monoclinic ZrSnGe$_{2}$O$_{7}$ (C2, No. 5)
functional: r2SCAN shifted to the HSE06 gap
lowest photon energy with direct absorption coefficient α$_{dir}$ ≥ 1 μm⁻¹: 4.16 eV
theoretical blueshift of the absorption onset from the bandgap: 0.05 eV
lowest photon energy with direct absorption coefficient α$_{dir}$ ≥ 10 μm⁻¹: 4.39 eV
α at 589 nm (direct transitions only): 0.00 per μm
photovoltaic efficiency limit of a 0.5 μm film from direct optical transitions: 0.0 %

BaNb2O6 (Pbam)
functional: r2SCAN shifted to the HSE06 gap
lowest photon energy with direct absorption coefficient α$_{dir}$ ≥ 1 μm⁻¹: 4.81 eV
theoretical blueshift of the absorption onset from the bandgap: 0.73 eV
lowest photon energy with direct absorption coefficient α$_{dir}$ ≥ 10 μm⁻¹: 4.92 eV
α at 589 nm (direct transitions only): 0.00 per μm
photovoltaic efficiency limit of a 0.5 μm film from direct optical transitions: 0.0 %